{"formula": "dehydrated surface of amorphous SiO2 with strained, exposed silicon sites and free OH groups at 1.4 nm⁻²", "case": "band of the antisymmetric Hf-Cl stretch of Cl bonded to Hf (2 modes per cell) at the reacting site after the step O-H* + HfCl4 → O-HfCl3* + HCl, 1.5 nm² cell", "xc": "rev-vdW-DF2", "remark": "not checked against measurements; one small patch, and a learned potential made the glass; the product may have lower forms", "IIR per cell (E ⊥ surface) [km/mol]": 52}
{"formula": "bare silicon (001) surface with a 2×1 reconstruction", "case": "band of the torsion of BH2 bonded to Si (one mode per cell) at the reacting site after the step BH3(g) → BH2* + H* (at the two atoms of one dimer (bare Si and bare Si)), 2.4 nm² cell", "xc": "r2SCAN+rVV10", "remark": "not checked against measurements; this method's intensities are noisy on Si and Ge, and weak ones by twofold or more; the product may have lower forms", "IIR per cell (E ⊥ surface) [km/mol]": 0.1}
{"formula": "β-Si3N4(0001) with 6.0 NH2 and 6.0 NH per nm²", "case": "band of the antisymmetric Si-N stretch of NH bonded to two Si (mixed with the bend of NH bonded to two Si; one mode per cell) at the reacting site after the step N-H* + Hf(NMe2)4 → N-Hf(NMe2)3* + HNMe2, 1.5 nm² cell", "xc": "r2SCAN+rVV10", "remark": "not checked against measurements; the product may have lower forms", "IIR per cell (E ⊥ surface) [km/mol]": 0.4}